{"compound": "ZnCd2S2Se", "space_group": "P3m1", "method": "GGA-PBEsol", "D_calc [g/cm3]": 5.031, "average nearest-neighbor distance ⟨dNN⟩ [Å]": 2.438, "unit-cell edge length a [Å]": 4.067, "unit-cell edge length c [Å]": 9.986, "average nearest-neighbor distance at the 4-coordinate Zn site [Å]": 2.432}
{"compound": "Au3Ag3Sb2", "space_group": "P-6m2", "method": "GGA-PBEsol", "D_calc [g/cm3]": 12.78, "average nearest-neighbor distance ⟨dNN⟩ [Å]": 2.941, "unit-cell edge length a [Å]": 6.007, "unit-cell edge length c [Å]": 4.816, "average nearest-neighbor distance at the 12-coordinate Sb site [Å]": 2.999}
{"compound": "K3CoF6", "space_group": "Fm-3m", "system": "+1.5% biaxial strain parallel to (001)", "method": "GGA-PBEsol", "D_calc [g/cm3]": 2.837, "average nearest-neighbor distance ⟨dNN⟩ [Å]": 2.206, "shortest Co–neighbor distance in the first coordination shell [Å]": 1.889, "distance from Co to its farthest first-shell neighbor [Å]": 1.933, "relative change in the (001) interplanar spacing [%]": -0.756, "lab value": "unstrained K3CoF6 (cubic, Fm-3m): density = 3.11 g/cm³"}
{"compound": "Ti2MoRu", "space_group": "P2/m", "method": "GGA-PBE", "D_calc [g/cm3]": 7.933, "average nearest-neighbor distance ⟨dNN⟩ [Å]": 2.611, "unit-cell edge length a [Å]": 2.837, "unit-cell parameter b [Å]": 4.191, "unit-cell edge length c [Å]": 5.205, "cell angle beta (conventional cell) [deg]": 98.05}
{"compound": "Ba2BiTaO6", "space_group": "R-3", "method": "GGA-PBE", "D_calc [g/cm3]": 7.771, "average nearest-neighbor distance ⟨dNN⟩ [Å]": 2.198, "unit-cell edge length a [Å]": 6.154, "unit-cell edge length c [Å]": 14.87, "minimum Bi–neighbor distance d_min [Å]": 2.367}
{"compound": "CrMoO6", "space_group": "P4mm", "method": "GGA-PBE", "D_calc [g/cm3]": 3.351, "average nearest-neighbor distance ⟨dNN⟩ [Å]": 1.713, "unit-cell edge length a [Å]": 5.065, "unit-cell edge length c [Å]": 4.712, "average nearest-neighbor distance at the 5-coordinate Cr site [Å]": 1.751}
{"compound": "MgAl4GeN6", "space_group": "Cm", "method": "GGA-PBEsol", "D_calc [g/cm3]": 3.669, "average nearest-neighbor distance ⟨dNN⟩ [Å]": 1.877, "unit-cell edge length a [Å]": 5.466, "unit-cell parameter b [Å]": 9.472, "unit-cell edge length c [Å]": 5.051, "cell angle beta (conventional cell) [deg]": 90.05}
{"compound": "Ca2SbPO6", "space_group": "Fm-3m", "method": "GGA-PBE", "D_calc [g/cm3]": 4.477, "average nearest-neighbor distance ⟨dNN⟩ [Å]": 1.991, "unit-cell edge length a [Å]": 7.872, "average nearest-neighbor distance at the 12-coordinate Ca site [Å]": 2.793}
{"compound": "MgCu3S2Se2", "space_group": "P3m1", "method": "GGA-PBE", "D_calc [g/cm3]": 4.397, "average nearest-neighbor distance ⟨dNN⟩ [Å]": 2.333, "unit-cell edge length a [Å]": 3.833, "unit-cell edge length c [Å]": 12.97, "average nearest-neighbor distance at the 4-coordinate Cu site [Å]": 2.333}
{"compound": "rock salt RbBr", "method": "GGA-PBE", "D_calc [g/cm3]": 3.173, "average nearest-neighbor distance ⟨dNN⟩ [Å]": 3.511, "unit-cell edge length a [Å]": 7.022, "average nearest-neighbor distance at the 6-coordinate Br site [Å]": 3.511, "lab value": "density = 3.35 g/cm³ (single crystal, 300 K), a = 6.85 Å"}
{"compound": "InGaAlP3", "space_group": "Pmm2", "method": "GGA-PBEsol", "D_calc [g/cm3]": 3.851, "average nearest-neighbor distance ⟨dNN⟩ [Å]": 2.399, "unit-cell edge length a [Å]": 3.948, "unit-cell parameter b [Å]": 3.952, "unit-cell edge length c [Å]": 16.83, "average nearest-neighbor distance at the 4-coordinate P site [Å]": 2.424}
{"compound": "GaTaCGe", "space_group": "P3m1", "method": "GGA-PBE", "D_calc [g/cm3]": 7.955, "average nearest-neighbor distance ⟨dNN⟩ [Å]": 2.219, "unit-cell edge length a [Å]": 3.348, "unit-cell edge length c [Å]": 14.42, "average Ta-site bond length (first coordination sphere) [Å]": 2.052}
{"compound": "ordered CdSe0.25Te0.75", "space_group": "P-4m2", "method": "GGA-PBEsol", "D_calc [g/cm3]": 5.794, "average nearest-neighbor distance ⟨dNN⟩ [Å]": 2.753, "unit-cell edge length a [Å]": 4.535, "unit-cell edge length c [Å]": 12.70, "average nearest-neighbor distance at the 4-coordinate Cd site [Å]": 2.769}
{"compound": "BaCaTi2O6", "space_group": "P4/mmm", "method": "GGA-PBEsol", "D_calc [g/cm3]": 5.124, "average nearest-neighbor distance ⟨dNN⟩ [Å]": 2.097, "unit-cell edge length a [Å]": 3.914, "unit-cell edge length c [Å]": 7.810, "average nearest-neighbor distance at the 12-coordinate Ba site [Å]": 2.817}
{"compound": "Pt2Ga3", "space_group": "P-3m1", "method": "GGA-PBEsol", "D_calc [g/cm3]": 12.23, "average nearest-neighbor distance ⟨dNN⟩ [Å]": 2.523, "unit-cell edge length a [Å]": 4.243, "unit-cell edge length c [Å]": 5.218, "average Ga-site bond length (first coordination sphere) [Å]": 2.771, "lab value": "a = 4.23, c = 5.18 Å (Ni2Al3 type, X-ray diffraction)"}
{"compound": "HfTaW2Si4", "space_group": "Pmmm", "method": "GGA-PBEsol", "D_calc [g/cm3]": 11.48, "average nearest-neighbor distance ⟨dNN⟩ [Å]": 2.561, "unit-cell edge length a [Å]": 3.443, "unit-cell parameter b [Å]": 4.605, "unit-cell edge length c [Å]": 7.658, "average nearest-neighbor distance at the 12-coordinate W site [Å]": 2.813}